Q: What does PET-OMat-S (machine-learned potential) give for La3Ga6SiGe5 (space group R3, no. 146)?
A: The arithmetic mean of the Voigt and Reuss shear moduli is 33.79 GPa, the modulus of elasticity (Hill average) is 85.45 GPa, the largest normal-mode wavenumber at the simulation cell's Brillouin-zone center is 271.0 cm^-1, the mixing energy relative to LaGa2Ge2 and LaGa2Si2 in the P-3m1 structure is -0.806 meV per atom, the Voigt-Reuss-Hill Poisson ratio ν_VRH is 0.264 and the polycrystalline longitudinal sound velocity is 4.240 km s⁻¹.

Q: What does PET-OMat-S (machine-learned potential) give for TaMoNb4W10 (space group Amm2, no. 38)?
A: The arithmetic mean of the Voigt and Reuss shear moduli is 93.30 GPa, the modulus of elasticity (Hill average) is 249.3 GPa, the largest normal-mode wavenumber at the simulation cell's Brillouin-zone center is 263.2 cm^-1, the mixing energy relative to TaNb2W5 and MoNb2W5 in the Cmcm structure is -0.853 meV per atom, the Voigt-Reuss-Hill Poisson ratio ν_VRH is 0.336 and the polycrystalline longitudinal sound velocity is 4.946 km s⁻¹.

Task: estimate the MACE-MPA-0 (machine-learned potential) result for AgCu9 (space group Pmmm, no. 47).
Answer: arithmetic mean of the Voigt and Reuss shear moduli 41.90 GPa, modulus of elasticity (Hill average) 112.9 GPa, Voigt-Reuss-Hill Poisson ratio ν_VRH 0.348, polycrystalline longitudinal sound velocity 4.490 km s⁻¹, transverse acoustic velocity v_T in polycrystalline form 2.170 km s⁻¹ and Θ_D (elastic) 311.3 K

Task: estimate the PET-MAD-S 1.6 (machine-learned potential) result for AgCu2Al4 (space group I4mm).
Answer: arithmetic mean of the Voigt and Reuss shear moduli 27.02 GPa, modulus of elasticity (Hill average) 74.21 GPa, C11 160.1 GPa, C12 66.04 GPa, C13 73.64 GPa and C33 133.1 GPa

Task: estimate the PET-OMat-S (machine-learned potential) result for Li6S2Se (space group I4/mmm, no. 139).
Answer: arithmetic mean of the Voigt and Reuss shear moduli 29.35 GPa, modulus of elasticity (Hill average) 69.98 GPa, C11 77.33 GPa, C12 17.70 GPa, C13 18.52 GPa and C33 76.95 GPa

Q: What does HSE06+D3(BJ) give for AlGa5Te6 (space group Cm, no. 8) (remark: doubtful: the k-mesh, or the interpolation on it, may be too coarse)?
A: The arithmetic mean of the Voigt and Reuss shear moduli is 22.18 GPa and the modulus of elasticity (Hill average) is 54.34 GPa.

Q: What does PET-MAD-S 1.6+D3(BJ) (machine-learned potential) give for AgCdHgAlTe4 (space group I-4)?
A: The arithmetic mean of the Voigt and Reuss shear moduli is 13.50 GPa, the modulus of elasticity (Hill average) is 36.79 GPa, the largest normal-mode wavenumber at the simulation cell's Brillouin-zone center is 297.7 cm^-1, the mixing energy relative to AgHg2AlTe4 and AgCd2AlTe4 in the I-42m structure is 0.980 meV per atom, the Voigt-Reuss-Hill Poisson ratio ν_VRH is 0.363 and the polycrystalline longitudinal sound velocity is 3.195 km s⁻¹.

Task: estimate the PET-OMat-S (machine-learned potential) result for Sc3VIr12 (space group Im-3m, no. 229).
Answer: arithmetic mean of the Voigt and Reuss shear moduli 122.9 GPa, modulus of elasticity (Hill average) 313.4 GPa, largest normal-mode wavenumber at the simulation cell's Brillouin-zone center 266.1 cm^-1, mixing energy relative to VIr3 and ScIr3 in the Pm-3m structure -2.559 meV per atom, Voigt-Reuss-Hill Poisson ratio ν_VRH 0.275 and polycrystalline longitudinal sound velocity 4.797 km s⁻¹

Q: What does SevenNet-0 (machine-learned potential) give for RuIr3Co (space group C2/m, no. 12)?
A: The arithmetic mean of the Voigt and Reuss shear moduli is 69.79 GPa, the modulus of elasticity (Hill average) is 195.4 GPa, the Voigt-Reuss-Hill Poisson ratio ν_VRH is 0.400, the polycrystalline longitudinal sound velocity is 4.840 km s⁻¹, the transverse acoustic velocity v_T in polycrystalline form is 1.978 km s⁻¹ and the Θ_D (elastic) is 278.5 K.

Task: estimate the r2SCAN result for GaSeS (space group P1, no. 1).
Answer: arithmetic mean of the Voigt and Reuss shear moduli 16.80 GPa, modulus of elasticity (Hill average) 41.38 GPa and Voigt-Reuss-Hill Poisson ratio ν_VRH 0.231

Q: What does MACE-MPA-0 (machine-learned potential) give for calcium tetraboride (space group Pnma, no. 62)?
A: The arithmetic mean of the Voigt and Reuss shear moduli is 102.5 GPa, the modulus of elasticity (Hill average) is 249.6 GPa, the largest normal-mode wavenumber at the simulation cell's Brillouin-zone center is 1003 cm^-1, the Voigt-Reuss-Hill Poisson ratio ν_VRH is 0.218, the polycrystalline longitudinal sound velocity is 10.01 km s⁻¹ and the transverse acoustic velocity v_T in polycrystalline form is 6.015 km s⁻¹.

Task: estimate the SevenNet-0 (machine-learned potential) result for YSc2InN4 (space group C2/m, no. 12).
Answer: arithmetic mean of the Voigt and Reuss shear moduli 87.32 GPa, modulus of elasticity (Hill average) 223.5 GPa, Voigt-Reuss-Hill Poisson ratio ν_VRH 0.280, polycrystalline longitudinal sound velocity 7.062 km s⁻¹, transverse acoustic velocity v_T in polycrystalline form 3.905 km s⁻¹ and Θ_D (elastic) 555.6 K

Q: What does MACE-MPA-0 (machine-learned potential) give for Ba5BiSbO2 (space group Cm, no. 8)?
A: The arithmetic mean of the Voigt and Reuss shear moduli is 14.23 GPa, the modulus of elasticity (Hill average) is 36.24 GPa, the largest normal-mode wavenumber at the simulation cell's Brillouin-zone center is 287.1 cm^-1, the mixing energy relative to Ba5Bi2O2 and Ba5Sb2O2 in the C2/m structure is 2.649 meV per atom, the Voigt-Reuss-Hill Poisson ratio ν_VRH is 0.274 and the polycrystalline longitudinal sound velocity is 2.902 km s⁻¹.

Task: estimate the MACE-MPA-0 (machine-learned potential) result for Mn5BeTe6 (space group Cm, no. 8) (remark: not the ground state).
Answer: arithmetic mean of the Voigt and Reuss shear moduli 15.49 GPa, modulus of elasticity (Hill average) 41.53 GPa, largest normal-mode wavenumber at the simulation cell's Brillouin-zone center 398.2 cm^-1, mixing energy relative to BeTe and MnTe in the F-43m structure 24.20 meV per atom, Voigt-Reuss-Hill Poisson ratio ν_VRH 0.340 and polycrystalline longitudinal sound velocity 3.710 km s⁻¹

Q: What does PET-MAD-S 1.6 (machine-learned potential) give for CuAg3V4O12 (space group Immm)?
A: The arithmetic mean of the Voigt and Reuss shear moduli is 99.58 GPa, the modulus of elasticity (Hill average) is 260.0 GPa, the largest normal-mode wavenumber at the simulation cell's Brillouin-zone center is 737.2 cm^-1, the Voigt-Reuss-Hill Poisson ratio ν_VRH is 0.305, the polycrystalline longitudinal sound velocity is 7.416 km s⁻¹ and the transverse acoustic velocity v_T in polycrystalline form is 3.927 km s⁻¹.

Q: What does PET-OMat-S (machine-learned potential) give for PtCu6 (space group I4/mmm, no. 139)?
A: The arithmetic mean of the Voigt and Reuss shear moduli is 48.80 GPa, the modulus of elasticity (Hill average) is 132.4 GPa, the C11 is 221.1 GPa, the C12 is 110.2 GPa, the C13 is 144.2 GPa and the C33 is 159.2 GPa.

Task: estimate the PET-OMat-S (machine-learned potential) result for Sc6BiSe3 (space group P21/m).
Answer: arithmetic mean of the Voigt and Reuss shear moduli 27.76 GPa, modulus of elasticity (Hill average) 72.93 GPa, Voigt-Reuss-Hill Poisson ratio ν_VRH 0.314, polycrystalline longitudinal sound velocity 4.441 km s⁻¹, transverse acoustic velocity v_T in polycrystalline form 2.314 km s⁻¹ and Θ_D (elastic) 271.4 K

Task: estimate the MACE-MPA-0 (machine-learned potential) result for SrAs2Se2S2 (space group P1).
Answer: arithmetic mean of the Voigt and Reuss shear moduli 8.90 GPa, modulus of elasticity (Hill average) 22.95 GPa, largest normal-mode wavenumber at the simulation cell's Brillouin-zone center 341.4 cm^-1, mixing energy relative to SrAs2S4 and SrAs2Se4 in the P1 structure -8.578 meV per atom, Voigt-Reuss-Hill Poisson ratio ν_VRH 0.289 and polycrystalline longitudinal sound velocity 2.836 km s⁻¹

Q: What does SevenNet-l3i5 (machine-learned potential) give for BaCu2Ge (space group C2/m, no. 12)?
A: The arithmetic mean of the Voigt and Reuss shear moduli is 19.74 GPa, the modulus of elasticity (Hill average) is 52.81 GPa, the C11 is 116.6 GPa, the C12 is 44.11 GPa, the C13 is 32.21 GPa and the C33 is 63.41 GPa.

Q: What does MACE-MPA-0 (machine-learned potential) give for PtNiCu2 (space group P4mm)?
A: The arithmetic mean of the Voigt and Reuss shear moduli is 69.98 GPa, the modulus of elasticity (Hill average) is 184.9 GPa, the C11 is 291.9 GPa, the C12 is 90.76 GPa, the C13 is 148.9 GPa and the C33 is 195.6 GPa.

Task: estimate the SevenNet-0 (machine-learned potential) result for TiNb5Co16Al2 (space group Fmmm, no. 69).
Answer: arithmetic mean of the Voigt and Reuss shear moduli 54.20 GPa, modulus of elasticity (Hill average) 149.0 GPa, largest normal-mode wavenumber at the simulation cell's Brillouin-zone center 311.8 cm^-1, mixing energy relative to Ti3Co8Al and Nb3Co8Al in the Pmmm structure 1.670 meV per atom, Voigt-Reuss-Hill Poisson ratio ν_VRH 0.374 and polycrystalline longitudinal sound velocity 5.655 km s⁻¹

Task: estimate the MACE-MPA-0+D3(BJ) (machine-learned potential) result for LaSc3N2O3 (space group Cm, no. 8).
Answer: arithmetic mean of the Voigt and Reuss shear moduli 49.82 GPa, modulus of elasticity (Hill average) 130.1 GPa, largest normal-mode wavenumber at the simulation cell's Brillouin-zone center 661.2 cm^-1, mixing energy relative to La4N2O3 and Sc4N2O3 in the C2/m structure 67.13 meV per atom, Voigt-Reuss-Hill Poisson ratio ν_VRH 0.306 and polycrystalline longitudinal sound velocity 6.114 km s⁻¹

Task: estimate the MACE-MPA-0 (machine-learned potential) result for NaSi6 (space group Cmcm, no. 63) (remark: doubtful: it relaxed to a cell whose proportions differ from the given one's by over 8%).
Answer: arithmetic mean of the Voigt and Reuss shear moduli 34.30 GPa, modulus of elasticity (Hill average) 87.42 GPa, Voigt-Reuss-Hill Poisson ratio ν_VRH 0.274, polycrystalline longitudinal sound velocity 6.861 km s⁻¹, transverse acoustic velocity v_T in polycrystalline form 3.826 km s⁻¹ and Θ_D (elastic) 472.1 K

Q: What does MACE-MPA-0 (machine-learned potential) give for Ba4SbBiO (space group I4mm, no. 107)?
A: The arithmetic mean of the Voigt and Reuss shear moduli is 15.72 GPa, the modulus of elasticity (Hill average) is 39.46 GPa, the C11 is 51.56 GPa, the C12 is 19.23 GPa, the C13 is 13.43 GPa and the C33 is 47.50 GPa.